Simulation summary

When Cd<sub>2</sub>S<sub>3</sub>TeZn<sub>2</sub> in R3m, #160 is calculated with MACE-MPA-0 (machine-learned potential), the formation energy per atom is -0.59 eV atom⁻¹.

When HfPtS4 in P-3m1 (+2% biaxial strain in the (0001) plane, other dimensions held) is calculated with optB88-vdW, the lowest zone-centre optic mode frequency (negative when imaginary) is 27.51 cm-1.